Computed values

At the LDA on PBEsol geometries level, a random distribution of silicon vacancies in LuSi [Cmcm] (c = 6.2/100 per lattice site, or 12% relative to Si sites only) shows a g(E<sub>F</sub>), electronic density of states per atom at the Fermi level of 0.61 states/(eV atom).
According to PBEsol, randomly placed Al atoms on Ca sites in Al2Ca [Fd-3m] (5.9 per 100 lattice sites, or 18% of the Ca sites) has a g(E<sub>F</sub>), electronic density of states per atom at the Fermi level of 0.45 states/(eV atom).
At the r2SCAN level, a freestanding nanowire (growth direction [2-1-10], diameter 1.14 nm) of TaN [P-6m2] (28 atoms/cell, cell formula Ta<sub>14</sub>N<sub>14</sub>) (remark: magnetic here, unlike the bulk, perhaps spuriously) shows a g(E<sub>F</sub>), electronic density of states per atom at the Fermi level of 0.143 states/(eV atom).
According to PBEsol, antisite mixing between the sublattices of Mo<sub>3</sub>Al [Pm-3n] (long-range atomic order 0.00, ordered limit 1, random limit 0) has a g(E<sub>F</sub>), electronic density of states per atom at the Fermi level of 0.69 states/(eV atom) and an energy per atom relative to the perfect crystal of 0.263 eV atom⁻¹.